Simulation summary

rev-vdW-DF2//r2SCAN+rVV10 run on bare TiN(100) surface, reaction [C6H6N]* + GaMe3 → Me* + [C6H6N]GaMe2 (GaMe3 = trimethylgallium) at a full inhibitor layer of aniline (bound by aniline → C6H6N* + ½ H2; 4.5 per nm²), 1.78 nm² cell (remark: not checked against measurements; a higher saddle may lie on the way; from a constrained structure, not a true saddle) finished: energy of the transition state with respect to the separated reactants = 2.21 eV, energy barrier with respect to the adsorbed state = 2.59 eV
transition-state theory on r2SCAN+rVV10 run on amorphous HfO2 surface with an OH density of 6.7 nm⁻², reaction O-H* + HfCl4 → O-HfCl3* + HCl at a full inhibitor layer of methanethiol (bound by MeSH + OH* → CH3S* + H2O; 3.3 per nm²), less one molecule per cell,, 1.19 nm² cell, gas at 10 Pa (remark: not checked against measurements; from a constrained structure, not a true saddle; one patch of a glass that a learned potential made; with estimated vibrations) finished: log10(r_net / s⁻¹) per site at 150 °C, competing reactions neglected = 1.2, log10(r_net / s⁻¹) per site at 250 °C, competing reactions neglected = 3.3, log10(r_net / s⁻¹) per site at 350 °C, competing reactions neglected = 3.7
transition-state theory on r2SCAN+rVV10 run on clean copper (111) surface, (ethylcyclopentadienyl)(pyrrolyl)ruthenium adsorbed on a full inhibitor layer of butanethiol (bound by BuSH → C4H9S* + ½ H2; 6.1 per nm²), less one molecule per cell,, 1.48 nm² cell, gas at 10 Pa (remark: not checked against measurements; with estimated vibrations) finished: log10 θ_mol,eq (fractional, non-reactive) at 250 °C = -8.9
ωB97M-V//r2SCAN+rVV10 run on amorphous SiO2 surface with an OH density of 4.1 nm⁻², reaction [C8H18O3P]* + Ru(tmm)(CO)3 → [C8H18O3P]Ru(tmm)(CO)2* + CO (Ru(tmm)(CO)3 = tricarbonyl(trimethylenemethane)ruthenium) at a full inhibitor layer of octylphosphonic acid (bound by OctPO3H2 + OH* → PC8H18O3* + H2O; 4.1 per nm²), less one molecule per cell,, 1.45 nm² cell (remark: not checked against measurements; an unconfirmed saddle; one patch of a glass that a learned potential made; the reference layer relaxed to a lower form; the slab has a lower form) finished: energy of the transition state with respect to the separated reactants = 1.45 eV, energy barrier with respect to the adsorbed state = 2.07 eV
optB88-vdW//r2SCAN+rVV10 run on clean tungsten (110) surface, reaction MoO2Cl2 → MoO2Cl2* (between the inhibitors) at a full inhibitor layer of butanethiol (bound by BuSH → C4H9S* + ½ H2; 6.1 per nm²), less one molecule per cell,, 1.48 nm² cell (remark: not checked against measurements; the inhibitors move aside, over an unknown barrier; the reference layer relaxed to a lower form; the top may be a constrained point on the way into the layer) finished: energy of the transition state with respect to the separated reactants = -0.80 eV
transition-state theory on optB88-vdW//r2SCAN+rVV10 run on clean ruthenium (0001) surface, reaction HfCp2Me2 → C12H15Hf* + H* (by C-H scission; HfCp2Me2 = bis(cyclopentadienyl)dimethylhafnium) at a full inhibitor layer of butanethiol (bound by BuSH → C4H9S* + ½ H2; 5.7 per nm²), 1.57 nm² cell, gas at 10 Pa (remark: not checked against measurements; from a constrained structure, not a true saddle; the final products' energy is unknown; the inhibitors move aside, over an unknown barrier; with estimated vibrations) finished: log10(r_net / s⁻¹) per site at 150 °C, competing reactions neglected = -60.1, log10(r_net / s⁻¹) per site at 250 °C, competing reactions neglected = -49.3, log10(r_net / s⁻¹) per site at 350 °C, competing reactions neglected = -41.9